DFT results

compound  case  functional  closest Mo-Ni approach [Å]  closest Mo-Al approach [Å]  change in grain boundary normal expansion with respect to the clean boundary [Å]
NiAl (CsCl structure) Σ3 (112)[1-10] STGB containing Mo substituted for Al  1.24 solute atoms per nm²  r²SCAN  2.48  2.54  0.03